Computed values

Crystal; Symmetry; System; Theory; Remark; m_h* (harmonic average over directions) [m_e]
C2 Cs1 K1 Pt1; P2/c; (2,2) superlattice; DFT (PBE); doubtful; 0.510